| Crystal | Symmetry | System | Functional | Result |
|---|---|---|---|---|
| double perovskite Ba2MgUO6 | - | - | HSE06 | calculated band gap 3.98 eV |
| triclinic K$_{2}$H$_{4}$FeS$_{2}$O$_{10}$ | P-1 | - | r²SCAN | largest spin moment on one atom 3.674 μB |
| orthorhombic AgC$_{2}$N$_{3}$ (silver dicyanamide) | Cmcm | uniaxial strain ∥ [001]: +2% | HSE06 | electron effective mass 0.42 electron masses |
| Ba2MgP2 | Cmc21 | - | GLLB-SC | calculated smallest direct gap 2.390 eV |